1. YAl3N4 [Cm], Mn on Al's site, an ordered alloy, on the 2a site with 4 N neighbours at a mean 1.95 Å: r²SCAN local magnetic moment on the Mn atom in charge state 0, within its PAW sphere 3.65 Bohr magnetons, local magnetic moment on the Mn atom in charge state -1, within its PAW sphere 4.28 Bohr magnetons